First-principles data

r2SCAN predicts that a Si vacancy with added 4 H near the interface of nitrided SiO2 on 4H-SiC(11-20) (2.2 Å into the 4H-SiC from interface 1) (remark: one site in one model; the defect moves or rebonds away from this site; includes a wider rearrangement of the stack; not checked against measurements) has a binding energy (positive if bound) relative to 4 separate atoms of interstitial H 6.8 Å into the 4H-SiC (Fermi level at mid-gap of 4H-SiC) of 15.99 eV.